Computed values

formula & symmetry & case & theory & result \\
\hline
MnBiSe2Br & - & (001) surface slab, about 13 Å thick, with Sb for the outermost Bi & PBEsol+DMFT & largest lasting moment of a d shell in the paramagnet 4.799 μB; largest instantaneous moment of a d shell 4.820 μB \\
tetragonal CoCu8 & #139 & (001) surface, 3.6 Å film & PBEsol+DMFT & largest lasting moment of a d shell in the paramagnet 1.783 μB; largest instantaneous moment of a d shell 1.899 μB; mass enhancement of the quasiparticles 2.148 \\
ZrNiGe & P4/nmm & As substituting for Ge, 1 in 8 & PBEsol+DMFT & largest lasting moment of a d shell in the paramagnet 0.115 μB; largest instantaneous moment of a d shell 1.001 μB \\
hcp elemental iron & - & - & PBEsol+DMFT & largest lasting moment of a d shell in the paramagnet 0.291 μB; largest instantaneous moment of a d shell 1.850 μB \\